First-principles data

Within r²SCAN+rVV10, YSc4N5 (yttrium scandium nitride) [R-3m] (under uniaxial strain of +2% in the [1-100] direction) is found to have a calculated smallest valence-to-conduction band gap at the same k-point of 1.144 eV.
Within GW (G0W0@r²SCAN), Ca3N2 (calcium nitride) [P63/mmc] is found to have a calculated smallest valence-to-conduction band gap at the same k-point of 2.217 eV and an optical transition energy (median) of 5.265 eV. In experiments on Ca3N2 (α, anti-bixbyite, Ia-3), the band gap is 1.55 eV.
Within rSCAN, Pb2Hf2ZrO8 (lead hafnium zirconium oxide) [C2/m] (P = 20 GPa) is found to have a calculated smallest valence-to-conduction band gap at the same k-point of 3.454 eV.
SrLu2HfO6 (strontium lutetium hafnium oxide) [R-3] was studied in r²SCANh, where its calculated smallest valence-to-conduction band gap at the same k-point equals 5.465 eV.
M'-type lutetium tantalate was studied in DFT (r2SCAN), where its calculated smallest valence-to-conduction band gap at the same k-point equals 4.897 eV.
SnPt3S8 [P-3m1] was studied in HSE06+D3(BJ), where its calculated smallest valence-to-conduction band gap at the same k-point equals 1.783 eV.
C8H10N2O3 [Cc] (at 2 GPa) was studied in rVV10, where its calculated smallest valence-to-conduction band gap at the same k-point equals 2.369 eV.
Within hybrid DFT (HSE06), RbMgBiCl6 (rubidium magnesium bismuth chloride) [P312] (P = 3 GPa) is found to have a calculated smallest valence-to-conduction band gap at the same k-point of 4.984 eV and an optical transition energy (median) of 10.28 eV.
Within DFT-PBEsol, Rb2TeCl4Br2 [I4/mmm] is found to have a calculated smallest valence-to-conduction band gap at the same k-point of 2.453 eV.
Within B1WC, AuCs5O2Se [P4/mmm] is found to have a calculated smallest valence-to-conduction band gap at the same k-point of 2.461 eV and an optical transition energy (median) of 7.928 eV.
AlSnTe3 (aluminum tin telluride) [P-31m] (lattice fixed to that of AlGeTe3) was studied in HSE06+D3(BJ), where its calculated smallest valence-to-conduction band gap at the same k-point equals 1.077 eV.
MgCd3Se3Te [Amm2] (on the lattice of MgZn3Se3Te) was studied in r²SCAN-L (remark: doubtful: a control may not isolate what it is meant to, or may not be quite as described), where its calculated smallest valence-to-conduction band gap at the same k-point equals 1.147 eV.
Within revPBE0, Y2SiCrO8 [I-4] (P = 2 GPa) is found to have a calculated smallest valence-to-conduction band gap at the same k-point of 2.857 eV and an optical transition energy (median) of 8.630 eV.
Within hybrid DFT (HSE06), GaB3NPAs2 [Cm] is found to have a calculated smallest valence-to-conduction band gap at the same k-point of 1.168 eV, a reciprocal of the direction-averaged inverse hole effective mass of 0.286 m₀ and an optical transition energy (median) of 6.075 eV.
Xe (xenon) [Fm-3m] was studied in mBEEF, where its calculated smallest valence-to-conduction band gap at the same k-point equals 6.963 eV. Measurements on Xe (solid, Fm-3m) find a band gap of 9.3 eV (55 K).
Pt8SeS7 [P1] (+0.8% uniaxial strain along [010]) was studied in GFN1-xTB (tight binding), where its calculated smallest valence-to-conduction band gap at the same k-point equals 0.400 eV.
Within hybrid DFT (HSE06), ordered Hf0.75Zr0.25O2 [Amm2] is found to have a calculated smallest valence-to-conduction band gap at the same k-point of 6.174 eV.
Within HISS+SOC, InAsS4 [I-4] is found to have a calculated smallest valence-to-conduction band gap at the same k-point of 4.112 eV, a reciprocal of the direction-averaged inverse hole effective mass of 0.946 m₀, a modulus of rigidity (Hill average) of 11.28 GPa, a VRH Young's modulus of 28.01 GPa, an elastic tensor component C11 of 31.19 GPa and an elastic tensor component C12 of 2.75 GPa.
Cu2Cr2O7 (copper(I) dichromate) [C2/m] was studied in B3LYP, where its calculated smallest valence-to-conduction band gap at the same k-point equals 0.989 eV.
Within hybrid DFT (HSE06), Ti4PdPtNi2Si4 [Pm] (on the lattice of Hf4PdPtNi2Si4) is found to have a calculated smallest valence-to-conduction band gap at the same k-point of 0.981 eV and a reciprocal of the direction-averaged inverse hole effective mass of 0.912 m₀.
ordered Cs0.5Rb0.5CaSb [P4mm] (lattice fixed to that of CsRbCa2Bi2) was studied in DD-r²SCANH, where its calculated smallest valence-to-conduction band gap at the same k-point equals 2.618 eV.
GeTeF6 [R-3] was studied in TM, where its calculated smallest valence-to-conduction band gap at the same k-point equals 1.435 eV.
Na6Cs3SbAs2O12 [I222] (+3% [010]/[001] shear strain) was studied in hybrid DFT (HSE06), where its calculated smallest valence-to-conduction band gap at the same k-point equals 4.631 eV.
Within HSE06+D3, C20H28Br2O4 [P21/c] (at 4 GPa) is found to have a calculated smallest valence-to-conduction band gap at the same k-point of 4.772 eV.